Simulation summary

formula; space group; system; theory; result
AlGa3PN3; No. 6; -1.6% [100] uniaxial strain; r²SCAN; lowest optical phonon frequency at Γ (imaginary shown as negative) 99.01 cm^-1
CsBeAs; C2/m; -; r²SCAN; "lowest optical phonon frequency at Γ (imaginary shown as negative) 36.51 cm^-1; average ε_∞ 5.431; isotropically averaged refractive index n(λ → ∞) 2.330"
ordered IrAsSe0.75S0.25; No. 146; -; HSE06; lowest optical phonon frequency at Γ (imaginary shown as negative) 123.0 cm^-1
27R-SiC; -; -; non-SCC DFTB (tight binding); lowest optical phonon frequency at Γ (imaginary shown as negative) 102.6 cm^-1
Hg3AsClI2; Pm; -; PBEsol+SOC; lowest optical phonon frequency at Γ (imaginary shown as negative) 19.76 cm^-1
gamma-Rh2SrAs2; -; +3.6% [001] uniaxial strain; r²SCAN; lowest optical phonon frequency at Γ (imaginary shown as negative) 87.52 cm^-1
CaF2; Fm-3m; +1.5% uniaxial strain along [110]; r²SCAN; lowest optical phonon frequency at Γ (imaginary shown as negative) 247.2 cm^-1
K4IBrCl2F4; No. 38; -4.5% (001) biaxial strain; r²SCAN; "lowest optical phonon frequency at Γ (imaginary shown as negative) 46.13 cm^-1; average ε_∞ 2.507; isotropically averaged refractive index n(λ → ∞) 1.583"
TiNbSi (titanium niobium silicide); No. 129; -; PET-OMat-S (machine-learned potential); lowest optical phonon frequency at Γ (imaginary shown as negative) 137.6 cm^-1
TiNbMoRu; F-43m; -; SevenNet-l3i5 (machine-learned potential); lowest optical phonon frequency at Γ (imaginary shown as negative) 129.4 cm^-1
intermetallic Ti2Ir3Al; No. 123; -; HSE06; lowest optical phonon frequency at Γ (imaginary shown as negative) 50.92 cm^-1
intermetallic Ir5Ni; No. 123; +1% (110) biaxial strain; PBEsol; lowest optical phonon frequency at Γ (imaginary shown as negative) 75.46 cm^-1
Ga2Cs2As2O; No. 12; -; LDA; lowest optical phonon frequency at Γ (imaginary shown as negative) 55.71 cm^-1
intermetallic TiNi2Pb; No. 225; in the unit cell of TiNi2Sn; MACE-MPA-0 (machine-learned potential); lowest optical phonon frequency at Γ (imaginary shown as negative) 116.9 cm^-1
intermetallic IrRhZnGa; No. 216; (110)-plane biaxial strain: +3%, cell clamped out of plane; r²SCAN; lowest optical phonon frequency at Γ (imaginary shown as negative) 135.0 cm^-1
intermetallic ZrRh2Ga; No. 139; -; PET-OMat-S (machine-learned potential); lowest optical phonon frequency at Γ (imaginary shown as negative) 138.9 cm^-1